Computed values

4H-silicon carbide, As replacing Si neighboring Si on the C site, 4H polytype, charge 0, spin 1/2, on the hexagonal site of C and the quasi-cubic site of Si, about Cs symmetry, nucleus: C with 3 Si at 1.87 Å and 1 As at 1.98 Å, 1.98 Å from the atom with the most spin by HSE06 (remark: this charge is never the stable one) -> A_iso(¹³C) 98.4 MHz, dipolar part of the ¹³C hyperfine interaction, (A∥ − A_iso)/2 10.0 MHz, spin density integrated over the atom's Voronoi cell 0.121 electrons, PAW-sphere s spin population of the atom 0.015 electrons, p contribution to the site's PAW-sphere spin magnetisation 0.056 electrons